Calculated properties

orthorhombic La2In3GaAl4 (Amm2, #38) | PBEsol | mean interatomic distance between indium and its 5 nearest neighbouring atoms 2.738 Å